RPBE at r2SCAN's lattice run on alpha-quartz GeO₂ (space group P3₁21, #152), complex of a Hf-for-Ge substitution and a H interstitial (Hf_Ge–Hᵢ), charge state +1, C1 symmetry finished: H-O bond distance at the defect site = 1.022 Å, H···O distance from the defect H atom to the nearest acceptor it points toward = 1.585 Å
RPBE at r2SCAN's lattice run on polar orthorhombic HfO₂ (space group Pca2₁, #29), complex of a La-for-Hf substitution and a H interstitial (La_Hf–Hᵢ), charge state 0, C1 symmetry finished: H-O bond distance at the defect site = 0.979 Å, H···O distance from the defect H atom to the nearest acceptor it points toward = 1.894 Å
RPBE at r2SCAN's lattice run on theta-Al₂O₃, complex of a Mg-for-Al substitution and a H interstitial (Mg_Al–Hᵢ), charge state 0, C1 symmetry finished: H-O bond distance at the defect site = 1.000 Å, H···O distance from the defect H atom to the nearest acceptor it points toward = 1.712 Å